DFT results

formula & space group & theory & result \\
\hline
BaO₃Zn₂ & Immm & r2SCAN meta-GGA & mean Bader effective charge Q_B of Ba 1.55 e; mean Bader effective charge Q_B of Zn 1.26 e; mean Bader effective charge Q_B of O -1.36 e \\
Nb5Co & Cmmm & r2SCAN meta-GGA & mean Bader effective charge Q_B of Nb 0.18 e; mean Bader effective charge Q_B of Co -0.89 e \\
F₄Fr₂Pd & P4/mmm & r2SCAN meta-GGA & mean Bader effective charge Q_B of Fr 0.94 e; mean Bader effective charge Q_B of Pd 1.03 e; mean Bader effective charge Q_B of F -0.72 e \\
Sr2CuO2F2 & I4/mmm & r2SCAN+U & mean Bader effective charge Q_B of Sr 1.64 e; mean Bader effective charge Q_B of Cu 1.12 e; mean Bader effective charge Q_B of O -1.32 e; mean Bader effective charge Q_B of F -0.88 e \\
Ti2Ir6B & P4/mmm & r2SCAN meta-GGA & mean Bader effective charge Q_B of Ti 1.67 e; mean Bader effective charge Q_B of Ir -0.59 e; mean Bader effective charge Q_B of B 0.23 e \\
CaNiCu2 & R3m & r2SCAN meta-GGA & mean Bader effective charge Q_B of Ca 1.39 e; mean Bader effective charge Q_B of Ni -0.56 e; mean Bader effective charge Q_B of Cu -0.41 e \\
Mg₄Rh₅Ti & P4/mmm & r2SCAN meta-GGA & mean Bader effective charge Q_B of Mg 1.58 e; mean Bader effective charge Q_B of Ti 1.53 e; mean Bader effective charge Q_B of Rh -1.57 e \\
C₁₁H₁₁BrN₂O₂ & P2₁ & r2SCAN+rVV10 & mean Bader effective charge Q_B of C 0.10 e; mean Bader effective charge Q_B of H 0.11 e; mean Bader effective charge Q_B of O -0.52 e; mean Bader effective charge Q_B of N -0.51 e; mean Bader effective charge Q_B of Br -0.22 e \\
Br₆KLiW & P3̄1c & r2SCAN+U+rVV10 & mean Bader effective charge Q_B of K 0.85 e; mean Bader effective charge Q_B of Li 0.91 e; mean Bader effective charge Q_B of W 1.87 e; mean Bader effective charge Q_B of Br -0.61 e \\
Fr2NaLaAt6 & Fm-3m & r2SCAN+rVV10 & mean Bader effective charge Q_B of Fr 0.85 e; mean Bader effective charge Q_B of Na 0.85 e; mean Bader effective charge Q_B of La 1.78 e; mean Bader effective charge Q_B of At -0.72 e \\
GaS₄Y₆ & Cmcm & r2SCAN meta-GGA & mean Bader effective charge Q_B of Y 1.56 e; mean Bader effective charge Q_B of Ga -2.26 e; mean Bader effective charge Q_B of S -1.73 e \\
Ge₃Sc₈SeTe₄ & R3̄m & r2SCAN meta-GGA & mean Bader effective charge Q_B of Sc 1.60 e; mean Bader effective charge Q_B of Ge -1.98 e; mean Bader effective charge Q_B of Te -1.33 e; mean Bader effective charge Q_B of Se -1.49 e \\
F₁₁Mn₂Pa & C2/c & r2SCAN+U & mean Bader effective charge Q_B of Mn 2.07 e; mean Bader effective charge Q_B of Pa 3.35 e; mean Bader effective charge Q_B of F -0.68 e \\
Mo₂NbW & Immm & r2SCAN meta-GGA & mean Bader effective charge Q_B of Nb 0.70 e; mean Bader effective charge Q_B of W -0.43 e; mean Bader effective charge Q_B of Mo -0.13 e \\
Cu₂Mg₃RhY₃ & P6̄2m & r2SCAN meta-GGA & mean Bader effective charge Q_B of Y 1.51 e; mean Bader effective charge Q_B of Mg 1.31 e; mean Bader effective charge Q_B of Rh -3.70 e; mean Bader effective charge Q_B of Cu -2.39 e \\
CeI2Br6 & C2/c & r2SCAN+rVV10 & mean Bader effective charge Q_B of Ce 2.03 e; mean Bader effective charge Q_B of I 0.25 e; mean Bader effective charge Q_B of Br -0.42 e \\
SrScBi & I4/mmm & r2SCAN+rVV10 & mean Bader effective charge Q_B of Sr 1.31 e; mean Bader effective charge Q_B of Sc 0.77 e; mean Bader effective charge Q_B of Bi -2.07 e \\
ZrNiAuAl & P-6m2 & r2SCAN meta-GGA & mean Bader effective charge Q_B of Zr 1.72 e; mean Bader effective charge Q_B of Ni -1.35 e; mean Bader effective charge Q_B of Au -1.94 e; mean Bader effective charge Q_B of Al 1.57 e \\
WOI3 & P42/mnm & r2SCAN+U+rVV10 & mean Bader effective charge Q_B of W 2.02 e; mean Bader effective charge Q_B of O -1.14 e; mean Bader effective charge Q_B of I -0.29 e \\
MgPt₄Si₃Y₂ & P4̄m2 & r2SCAN meta-GGA & mean Bader effective charge Q_B of Y 1.83 e; mean Bader effective charge Q_B of Mg 1.58 e; mean Bader effective charge Q_B of Pt -1.85 e; mean Bader effective charge Q_B of Si 0.72 e \\
ClIPu & P3m1 & r2SCAN+rVV10 & mean Bader effective charge Q_B of Pu 1.48 e; mean Bader effective charge Q_B of I -0.67 e; mean Bader effective charge Q_B of Cl -0.80 e \\
Cr₂Ni₉Ti & P4/mmm & r2SCAN meta-GGA & mean Bader effective charge Q_B of Ti 1.45 e; mean Bader effective charge Q_B of Cr 0.84 e; mean Bader effective charge Q_B of Ni -0.35 e \\
CaKO₉P₃ & Pnma & r2SCAN meta-GGA & mean Bader effective charge Q_B of K 0.92 e; mean Bader effective charge Q_B of Ca 1.69 e; mean Bader effective charge Q_B of P 3.86 e; mean Bader effective charge Q_B of O -1.58 e \\
AgRbSSe₂Zr & P2₁/m & r2SCAN+rVV10 & mean Bader effective charge Q_B of Rb 0.81 e; mean Bader effective charge Q_B of Ag 0.18 e; mean Bader effective charge Q_B of Zr 2.11 e; mean Bader effective charge Q_B of Se -0.94 e; mean Bader effective charge Q_B of S -1.21 e \\